Calculated properties

* scandium indium sulfide ScInS3 [No. 36], Mg substitutional on In (Mg_In): r2SCAN+rVV10 with HSE06 band edges number of unpaired electrons per defect of charge +1 0.00, number of unpaired electrons per defect of charge 0 1, number of unpaired electrons per defect of charge -1 0.00
* BaSrNiCu intermetallic [No. 160]: r2SCAN+rVV10 formation energy from the elements 0.01 eV atom⁻¹
* barium aluminum telluride BaAl2Te4 [No. 125], missing Te atom (v_Te): r2SCAN+rVV10 with HSE06 band edges (remark: further charges may be stable) zero-phonon line for electron capture in charge state +2 1.34 eV, structural relaxation energy after a defect of charge +2 captures an electron 0.93 eV, average phonon energy ⟨ħω⟩ for electron trapping at a defect of charge +2 7 meV, lower bound on the Huang–Rhys factor S for electron capture in charge state +2 134.4, configuration-coordinate crossing-point barrier for electron capture by the +2 charge state 0.04 eV
* Mg2MnTe3 [Cc], (010) surface, ending in MgMnTe2 over Mg2Te2: r2SCAN+rVV10 offset of the empty surface band minimum below the bulk CBM 0.12 eV, scalar surface stress ½ Tr f (positive if tensile) 0.2 N/m
* magnesium tin sulfide Mg2SnS4 [No. 62], S self-interstitial (S_i): r2SCAN with HSE06 band edges (remark: further charges may be stable) zero-phonon line for electron capture in charge state +2 2.25 eV, structural relaxation energy after a defect of charge +2 captures an electron 1.61 eV
* H-LaBO3 [P21/m], Be on B's site: r2SCAN with HSE06 band edges zero-phonon line for electron capture in charge state 0 5.23 eV, structural relaxation energy after a defect of charge 0 captures an electron 1.53 eV, average phonon energy ⟨ħω⟩ for electron trapping at a defect of charge 0 63 meV, lower bound on the Huang–Rhys factor S for electron capture in charge state 0 24.3, configuration-coordinate crossing-point barrier for electron capture by the 0 charge state 2.25 eV, free-to-bound emission peak (radiative electron capture, initial q = 0) 3.70 eV
* zinc blende Ge0.5Si0.5 [No. 216], As substitutional on Si (As_Si), under the most favorable growth conditions for the defect: r2SCAN with HSE06 band edges (remark: further charges may be stable) defect formation energy ΔHD,q (q = +1, EF = EV) 0.03 eV
* barium platinum sulfide Ba3PtS2 [No. 71], (010)-oriented surface, outermost layer Ba3PtS2, subsurface Ba3PtS2: r2SCAN+rVV10 scalar surface stress ½ Tr f (positive if tensile) 0.7 N/m
* cadmium tin bromide Cd3SnBr8 [No. 166]: r2SCAN+rVV10 exfoliation energy 11.9 meV/Å², energy cost per atom of exfoliating a layer 57 meV per atom, exfoliation energy from a more stable stacking 12.1 meV/Å²
* C2MnO6Sr [No. 148], (01-12)-oriented surface, outermost layer half a plane of O, subsurface C, O, half a plane of O and SrMn, from the bulk band edges: r2SCAN+U valence band maximum below the vacuum level 6.47 eV
* monoclinic Ga2O3, F–Fe defect pair (F_O–Fe_Ga): PBE0 charge-state transition level (2+/+) referenced to the VBM 0.70 eV, charge-state transition level (+/0) referenced to the VBM 3.43 eV
* Co2FeAl [Fm-3m], dilute P solute: r²SCAN (remark: it replaces Al) solution energy at the solubility limit -0.19 eV, solute relaxation volume -1.7 Å³ per solute atom